DFT results

aluminum nitride, pair made of Be incorporated on the Al sublattice and Ge incorporated on the Al sublattice, charge -1, spin 1/2, about Cs symmetry, nucleus: Al with 4 N at 1.86 to 1.90 Å, 3.16 Å from the atom with the most spin, mean of 2 alike by PBEsol on HSE06 geometries (remark: this charge is never the stable one; rough, as it's sensitive to the k-mesh; the isotropic part lacks core polarization) → isotropic ²⁷Al hyperfine coupling a 17.3 MHz, axial ²⁷Al hyperfine coupling b (A∥ = a + 2b) 1.25 MHz
corundum (aluminium oxide), pair made of Ge incorporated on the Al sublattice and La incorporated on the Al sublattice, charge +2, spin 1/2, about C1 symmetry, nucleus: Al with 6 O at 1.78 to 2.24 Å, 2.24 Å from the atom with the most spin by PBEsol on HSE06 geometries (remark: the isotropic part lacks core polarization) → isotropic ²⁷Al hyperfine coupling a -11.9 MHz, axial ²⁷Al hyperfine coupling b (A∥ = a + 2b) -0.53 MHz